HSE06 predicts that Nb₂RuAg (P4/mmm) (remark: without LO-TO splitting) has a highest phonon wavenumber at q = 0 (without LO–TO splitting) of 253 cm-1.